Computed values

According to BEEF-vdW, Hf substituting for Zr in ZrNbRu2 (space group P4/mmm) (1 in 8) has a density of states within about 0.4 eV of the Fermi energy of 0.989 states/eV per atom.
At the BLYP level, a Hf dopant on a Sc site (site 3 of 4) in Sc₅Ga₃ (space group C2/m, no. 12) (1 out of 20) shows a density of states within about 0.4 eV of the Fermi energy of 0.959 states/eV per atom.
According to HSE06, YCuZn (space group P31m, no. 157) has a density of states within about 0.4 eV of the Fermi energy of 0.577 states/eV per atom.
At the r²SCAN level, a neutral La vacancy (site 2 of 2) in Mg2La3In4 (space group C2/m) (36-atom cell) shows a density of states within about 0.4 eV of the Fermi energy of 0.623 states/eV per atom.